DFT results

PBE run on Pt₄NiLa (space group P6̄m2) finished: magnetization M = 0.00 μ_B/atom
r2SCAN run on AgReO4 (space group I-42m) finished: magnetization M = 0.00 μ_B/atom
r2SCAN run on zinc-blende aluminum monophosphide (space group F4̄3m) finished: magnetization M = 0.00 μ_B/atom
r²SCAN+rVV10 run on Cu₃Cs₆Cl₁₀ (space group P1) (remark: the magnetic order is undecided) finished: magnetization M = 0.05 μ_B/atom
HSE06 run on Pa8Ni6In (space group R-3) finished: magnetization M = 0.00 μ_B/atom
r2SCAN run on NbNa₆PS₈ (space group F4̄3m) finished: magnetization M = 0.00 μ_B/atom
r²SCAN+rVV10 run on ScCuEuTe₃ (space group Cmcm) finished: magnetization M = 1.17 μ_B/atom
PBE run on InLi₂IO₆ (space group R3) finished: magnetization M = 0.00 μ_B/atom
PBE run on CrRb₂F₆ (space group I4/mmm) finished: magnetization M = 0.00 μ_B/atom
r2SCAN run on InRh₂Ca₂ (space group C2/c) finished: magnetization M = 0.00 μ_B/atom
r2SCAN run on Li6Mg4O7 (space group R-3m) finished: magnetization M = 0.00 μ_B/atom
r²SCAN+D4 run on C2H5SBr (space group P21) finished: magnetization M = 0.00 μ_B/atom